HSE06 gives ordered Ge0.25Si0.75(1 0 0) surface in Pmmn, no. 59 (H-terminated 5.8 Å slab) an electron affinity (EA) of 3.02 eV.
r²SCAN+SOC gives the (0 1 0) face of imiterite (HgAg2S2) (t_film = 7.9 Å) an electron affinity (EA) of 4.38 eV.
r²SCAN+D3(BJ) predicts that the (100) surface of GaAl2N3 in I-4m2 (9.4 Å film) has an electron affinity (EA) of 3.10 eV.
MVS gives GaLiSi2O6 clinopyroxene(0 0 1) surface in C2/c, no. 15 (t_film = 9.9 Å) an electron affinity (EA) of 3.33 eV.
HSE06 predicts that SnCu2S3(0 1 0) surface in Fdd2, no. 43 (t_film = 5.7 Å) has an electron affinity (EA) of 4.76 eV.
r2SCAN predicts that vacancy-ordered double perovskite ZrCs2Cl6(1 1 0) surface (t_film = 14.6 Å) has an electron affinity (EA) of 3.50 eV.
PBEsol predicts that Pb6S5Te(0 1 0) surface in C2/m, no. 12 (t_film = 12.8 Å) has an electron affinity (EA) of 3.59 eV.
r²SCAN+rVV10 gives pyrite-type LiO2(0 0 1) surface (t_film = 9.6 Å) an electron affinity (EA) of 4.73 eV.
r2SCAN predicts that SrSO3(0 1 0) surface in P2_1/m, no. 11 (t_film = 10.5 Å) has an electron affinity (EA) of 1.49 eV.
PBEsol gives GeTe(0 0 1) surface in P4/m, no. 83 (t_film = 9.9 Å) an electron affinity (EA) of 4.24 eV. In the lab, GeTe (R3m) shows an electron affinity of 4.2 eV (2e+20 carriers per cm³, from Al-Al2O3-GeTe junction, tunnelling).
r2SCAN gives CaRb2Cl2I2(1 0 0) surface in I4/mmm, no. 139 (t_film = 10.6 Å) an electron affinity (EA) of 1.25 eV.
r²SCAN+D3(BJ) predicts that a sheet of SnPdS4 in P2/m, no. 10 (1 ML) has an electron affinity (EA) of 5.53 eV.